DFT results

crystal; space group; case; method; result; lab value
face-centered cubic mercury; -; -; optB88-vdW; computed E_g 0.00 eV; Hg (solid, R-3m): band gap = 0 eV (a metal, no gap)
WMoS₃Se; P3m1, no. 156; +2% biaxial strain in the (0001) plane; DFT (LDA); reciprocal of the direction-averaged inverse hole effective mass 0.646 m₀; -
SrBaHf₂O₆; Fm3̄m, no. 225; -; MACE-MPA-0 (machine-learned potential); volume 14.5 Å3/atom; -
YCo₃AlSi; P6₃/mmc, no. 194; -; MACE-MPA-0 (machine-learned potential); volume 14.1 Å3/atom; -